DFT results

| Crystal | Symmetry | Functional | Cell volume per atom [Å3/atom] |
|---|---|---|---|
| trigonal NaTlReCl6 | P-31c, trigonal | r2SCAN+rVV10 | 28.5 |